DFT results

SnGeSTe (space group R3m), (11-20) slab, t_film = 4.1 Å by PBE => ionization energy 4.78 eV
ordered Hf0.5Zr0.5S2 (space group C2/m), isolated sheet, 1-layer by PET-OMat-S+D3(BJ) (machine-learned potential) => E_form -1.59 eV/atom
B8N7P (space group Pm) by PBEsol (remark: doubtful: the average over energy may be far from the value at the Fermi level itself, and can even change the other way) => average DOS within approximately ±0.4 eV of the Fermi level 0.008 states/eV per atom
PdNiSi4 (space group R-3m), neutral Ni vacancy, 24-atom cell, from the pure elements by PBE (remark: doubtful: it includes the strain energy of another functional's geometry) => ΔEf 2.04 eV
SnCSi6 (space group P-42m), neutral Cu at an interstitial site, vs. pure elements, 32 atoms/cell by PBE => ΔEf 0.16 eV
CaZrS3 (calcium zirconium sulfide) (space group Pnma), Se substitutional on S (next to 2 Zr), 1 out of 24 by r2SCAN (remark: doubtful: it includes the strain energy of another functional's geometry) => energy of substitution 0.48 eV
YSc5In2N8 (space group R3m), C substitutional on N (site 7 of 8), 1 out of 24 by r2SCAN => lattice parameter along the a axis 3.265 Å, cell length c 63.15 Å, mean dopant-site bond length (CN = 6) 2.288 Å, change in average atomic volume 0.492 %
ferroelectric LiNbO3 (space group R3c), (11-20) surface, 10.3 Å film by revTPSS => electron affinity χ 3.74 eV; vs lab value: LiNbO3 (R3c): electron affinity 1.5 eV
MgCd2ZnS4 (space group P3m1), neutral S monovacancy (next to 3 Cd and 1 Zn), 32-atom supercell by r2SCAN => average outward displacement of the defect's nearest neighbors -0.239 Å, maximum host-atom displacement Δr_max 0.487 Å
Mo2Ta2S7Se (space group P3m1), neutral Mo monovacancy (site 1 of 2), vs. pure elements, 36 atoms/cell by rev-vdW-DF2 (remark: doubtful: it includes the strain energy of another functional's geometry) => ΔEf 6.09 eV
Ga2NAs (space group R3m), (11-20) slab, t_film = 5.4 Å by PBE => mean nearest-neighbour (NN) spacing 2.064 Å, extent of the slab's atomic coordinates along the surface normal 4.587 Å, shortest interatomic contact 1.889 Å
HfPtS4 (space group P2/m), isolated sheet, thickness of 2 layers by rev-vdW-DF2 (remark: doubtful: the cells may differ in a second way, such as a distortion that only some of them made, so their differences needn't come from the stated change) => energy of cleavage 0.22 J/m2